According to DFT (r2SCAN), an In atom (bonded to 5 O; 3.90 Å from the defect) at an O vacancy holding two H (charge 0; as two H on metals; the missing O was bonded to 3 In and 1 Zn; nearest metals Zn at 2.1 Å, In at 2.2 Å, In at 2.3 Å, In at 2.5 Å and Zn at 3.1 Å) in amorphous In-Ga-Zn oxide (In:Ga:Zn = 4:2:3) (remark: not checked against measurements; a learned potential made the glass; with the core hole its sign may differ) has a ΔEB(In 1s, initial state) with respect to the pristine-film In average of -0.01 eV and a ΔEB(In 1s, initial state) with respect to the same site in the defect-free cell of 0.03 eV.
At the rev-vdW-DF2 level, an adlayer of N(CH3)2 on Si-terminated hexagonal MoSi2(10-11) (1.07 nm² cell) (remark: the surface itself rearranges; at best metastable in rev-vdW-DF2; may be far too high, as forms that rebuild the surface were set aside) shows a surface work function at 7.5 adsorbates/nm² of 3.01 eV and an average Bader charge per adsorbate at a coverage of 7.5 nm⁻² of -0.78 e.
At the LAK on r2SCAN geometries level, an O atom (bonded to 2 Ga and 1 Zn; 2.66 Å from the defect) at interstitial H (charge -1; as H on metal; nearest metals Zn at 1.6 Å, In at 2.0 Å, Zn at 2.5 Å, Zn at 2.5 Å and Ga at 3.0 Å) in amorphous InGaZnO4 (remark: such values missed their lab check; a learned potential made the glass; usually not the lowest form at this charge) shows a ¹⁷O NMR quadrupolar coupling parameter C_Q of 3.97 MHz.
According to hybrid DFT (HSE06), interstitial As (As_i) diffusion in diamond (C) (path: the lowest for long-range travel, charge +1) (remark: a change of spin could lower the barrier; the same calculation in r2SCAN missed its lab check) has a lowest principal value of the migration dipole tensor, P_saddle − ⟨P_ground⟩ with the ground state averaged over its orientations (positive when it dilates the lattice) of -19.9 eV, an intermediate principal value of the saddle-point elastic dipole tensor relative to the orientation-averaged ground state (positive = expansive) of 2.6 eV and a max. principal value of the migration dipole tensor, transition state minus orientational average of the ground state (> 0 for expansion) of 22.1 eV.
According to harmonic transition-state theory on r2SCAN+rVV10//rev-vdW-DF2, the reaction Ta(N(CH3)2)4N* → Ta(N(CH3)2)4* + N* on N-terminated ε-TaN(10-11) (remark: the same calculation in rev-vdW-DF2 missed its lab check on barriers; the saddle has no imaginary mode on a rigid slab; the barrier may be too low, as DFT didn't follow the whole path) has a log₁₀ of the forward rate constant kf (s⁻¹) at 200 °C of -3.1, a log₁₀ of the forward rate constant kf (s⁻¹) at 300 °C of -0.3, a log₁₀ of the forward rate constant kf (s⁻¹) at 400 °C of 1.7 and a lg(k_rev/s⁻¹) at 300 °C, site-normalised, unit coverages of 6.1.
At the DD-PBE0 on HSE06 geometries level, Zn_Ga in wurtzite GaN (charge 0, spin 1/2, about Cs symmetry, nucleus: Ga with 4 N at 1.93 to 1.96 Å, 4.62 Å from the atom with the most spin, mean of 2 alike) (remark: the isotropic part lacks core polarization) shows a ⁶⁹Ga isotropic hyperfine coupling of -19.6 MHz and a Ga-69 dipolar hyperfine constant A_dip (A∥ = A_iso + 2A_dip) of 1.18 MHz.
At the hybrid DFT (HSE06) level, interstitial F in zinc-blende SiGe in F-43m (an ordered alloy, in its lowest form at each charge) (remark: not checked against measurements) shows a formation energy relative to the unstrained crystal at -1.5% hydrostatic volume strain, charge -1, Fermi energy at the valence band edge of 49 meV, a formation energy relative to the unstrained crystal at +1.5% hydrostatic volume strain, charge -1, Fermi energy at the valence band edge of -49 meV, a formation energy shift for q = -1 at EF = EV under -2% in-plane biaxial strain on (001), energetically preferred orientation of -10 meV, a formation energy shift for q = -1 at EF = EV under +2% in-plane biaxial strain on (001), energetically preferred orientation of -254 meV, a change in defect formation energy at -1% strain under uniaxial stress along [110] for charge state -1, most favorable orientation, Fermi level at the VBM of -61 meV and a change in defect formation energy at +1% strain under uniaxial stress along [110] for charge state -1, most favorable orientation, Fermi level at the VBM of -72 meV.
According to DFT (r2SCAN), the C_O-N_O associate in HfO4Zr in Pc (polar orthorhombic, plane-by-plane Hf/Zr (001) stacking, charge q = +3, at the O position with 2 bonds to Hf (d = 2.04–2.13 Å) and 1 to Zr (d = 2.17 Å) and that with 2 bonds to Hf (d = 2.13–2.25 Å) and 2 to Zr (d = 2.13–2.26 Å)) has an atoms-in-molecules (AIM) charge of one oxygen atom 1.8 Å from the defect's center of -1.26 e, an atoms-in-molecules (AIM) charge of one hafnium atom 2.0 Å from the defect's center of 2.55 e, an atoms-in-molecules (AIM) charge of one zirconium atom 2.6 Å from the defect's center of 2.61 e, an average Bader charge of 2 O atoms 2.7 Å from the defect center of -1.33 e, an atoms-in-molecules (AIM) charge of one hafnium atom 2.8 Å from the defect's center of 2.61 e and an atoms-in-molecules (AIM) charge of one oxygen atom 3.0 Å from the defect's center of -1.32 e.
At the r2SCAN+rVV10 level, (La, Ta) co-doped rutile TiO2 with 1 La and 1 Ta on Ti sites in 16 formula units (lowest-energy config. found, stress = 0, SG P1, ideal rutile axes, a ≤ b) (remark: not checked against measurements; the rutile cell is partly reconstructed; the rutile cell can't hold a distortion that may lower it; undoped rutile TiO2 comes out much too soft; includes local shifts around the defects) shows a mean polar off-centring of titanium along the a axis of 0.088 Å, an avg. Ti polar shift ∥ b of 0.055 Å and a mean Ti polar displacement ⟨uc⟩ of 0.017 Å.
According to RPBE//rev-vdW-DF2, Si2H6* → SiH3SiH2* + H* on Si-terminated C54-TiSi2(111) with preadsorbed CH3CH(CH3)O at 4.4 nm⁻² (1.36 nm² surface supercell) (remark: the surface itself rearranges; the layer rearranges into a lower form than its reference; an adsorbed state may be short-lived; the layer has a lower arrangement that the search missed; counts from the reactant's rearranged layer; the top may be too high, as its layer is in a higher form than the reactant's; the search may have missed a lower arrangement of the layer; the barrier may be far too high, as the top wasn't joined to the reactant; no saddle, as the path falls straight to the products; further bonds break past the saddle; the reactant is unbound in this method, so this means little) has a ΔE_max of the proposed path vs. adsorbed reactant of 1.82 eV.
According to ωB97M-V without VV10//ωB97X-D3(BJ), gaseous Re(NMe2) (name: (dimethylamido)rhenium) (remark: not checked against measurements) has a static isotropic electronic polarizability α_iso of 14.9 Å^3.
At the B2GP-PLYP-D3(BJ)//ωB97X-D3(BJ) level, gaseous BMe(NH2)2 (name: diamino(methyl)borane) (remark: not checked against measurements) shows an ionization energy (adiabatic) of 9.08 eV.
At the DFT (r2SCAN) level, interstitial H near the interface of Hf0.5Zr0.5O2/SiO2 on Si(001) (1.0 Å into the Si from interface 1, the upper (001) face of Si against SiO2, bonded to 2 Si at charge +1, bonded to 1 Si at charge -1, Fermi level at the VBM of Si, against H2 molecules) (remark: one site in one model; a lower state of another sort isn't counted; not checked against measurements) shows an E_f (q = 0) of 1.51 eV.
At the r2SCAN+rVV10 level, a polar o-phase (Pca21) HfO2 (111) film with 3 layers of metal ions and vacuum on both sides (polarization along c, H2O adsorbed on both sides, 4 per side per 45 Å² surface cell) (remark: this method missed its lab check; includes the effect of the field from its faces' net charge) shows an average adsorption energy E_ads per H2O molecule, referenced to the clean slab (negative if favourable) of -1.338 eV.
At the transition-state theory on rev-vdW-DF2//r2SCAN+rVV10 level, the reaction C5H14NSi* + H2 → SiMe3(NMe2) + H* at a full inhibitor layer of (dimethylamino)trimethylsilane (bound by SiMe3(NMe2) → SiC5H14N* + ½ H2; 1.9 per nm²) on clean ruthenium (0001) surface (10 Pa gas pressure, 1.57 nm² cell) (remark: r2SCAN+rVV10 missed its lab check on layers' densities and losses; a barrierless path may exist) shows a base-10 logarithm of the reverse rate coefficient in s⁻¹ at 250 °C of 8.5 and a log10 γ (γ = reaction probability per collision) at 250 °C of -2.3.
At the ωB97X-D3(BJ) level, gaseous SiEtF (name: ethylfluorosilicon) shows an E_ZPE of 1.826 eV.
According to DFT (PBEsol), V_N in a TaN(001)/a-Al2O3/TaN(001) stack (in the interfacial atomic layer of the electrode at interface 1, 1 Al and 5 Ta nearest neighbours, areal density 8.0×10¹³ cm⁻²) (remark: one site in one model; includes a wider rearrangement of the stack; another form of the defect shifts it differently; only its sign was checked against measurements) has an electron Schottky barrier shift (positive if the effective work function rises) of 0.01 eV.
At the r2SCAN on r2SCAN+rVV10 geometries level, an N atom (bonded to 2 C, and to Si of the surface) of intact adsorbed pyridine on clean CoSi2(111) surface with Si–Co–Si trilayer termination (adsorbate coverage of 0.91 per nm²) shows a Bader effective charge of nitrogen in the ground state of -1.52 e, a final-state partial charge on N from Bader analysis, including the charge of the core hole of -1.36 e and a Bader electron gain ΔN of the adsorbate in response to core ionization (overestimates the transferred charge) of 0.87.
According to r2SCAN + SOC, I2La2Te in R-3m (r2SCAN-optimized geometry) (remark: without dispersion, so weakly bound layers or chains may lie too far apart) has an areal ballistic conductance for transport normal to the (0001) plane of 0.0128 ×10¹⁵ S/m², an areal ballistic conductance for transport normal to the (10-10) plane of 0.260 ×10¹⁵ S/m², an areal ballistic conductance for transport normal to the (11-20) plane of 0.258 ×10¹⁵ S/m² and an areal ballistic conductance for transport normal to the (10-11) plane of 0.258 ×10¹⁵ S/m².
At the harmonic transition-state theory on RPBE//rev-vdW-DF2 level, HCN* → CN* + H* on Al/Sc-terminated Al3Sc(111) shows a log₁₀ of the forward rate constant kf (s⁻¹) at 200 °C of 3.7, a log₁₀ of the forward rate constant kf (s⁻¹) at 300 °C of 5.4, a log₁₀ of the forward rate constant kf (s⁻¹) at 400 °C of 6.6 and a common logarithm of the reaction probability per molecule striking the surface from the gas at 300 °C of -3.9.
At the PBE0-D3(BJ)//ωB97X-D3(BJ) level, the gas-phase dissociation WCp2 → WCp + Cp (remark: not checked against measurements; a ground state's spin is unsure; a structure keeps a stray imaginary mode) shows a bond dissociation energy at 0 K of 5.83 eV.
According to B2GP-PLYP-D3(BJ)//ωB97X-D3(BJ), the dissociative attachment process e + ReBr5 → Br⁻ + ReBr4 in the gas phase (remark: not checked against measurements) has a thermochemical onset at 0 K of -0.93 eV.
According to ωB97M-V//r2SCAN+rVV10, the ligand transfer F* + SiCl4 → Cl* + SiFCl3, which hands Cl to the added Hf atom (originally bonded to 6 F) on HfF4(100) slab with one more HfF4 unit (surface unit cell of 1.52 nm²) (remark: not checked against measurements) has an energy of adsorption before the reaction step (negative if bound) of -0.65 eV, an overall reaction energy, separated reactants to separated products of -0.07 eV, a reaction energy before product desorption, relative to the separated reactants of -0.75 eV, an energy of the desorbed gaseous product relative to its adsorbed state of 0.68 eV and an energy of the separated products relative to the separated reactants, in the most stable surface configuration found of -0.28 eV.
At the PBE0-D3(BJ)//ωB97X-D3(BJ) level, the dissociative attachment process e + MoHF4 → F⁻ + MoHF3 in the gas phase (remark: not checked against measurements) shows a thermochemical onset at 0 K of 0.52 eV.